Within SevenNet-0 (machine-learned potential), InGaAl2O6 (space group Cm) is found to have an enthalpy of formation of -2.35 eV atom⁻¹.
Within LDA, a neutral silicon vacancy (site 9 of 10) in C1 Ge1 Si10 (space group P1) (36-site supercell, all Δμ = 0 relative to the elemental phases) (remark: doubtful: it includes the strain energy of another functional's geometry) is found to have an E_form of 3.29 eV.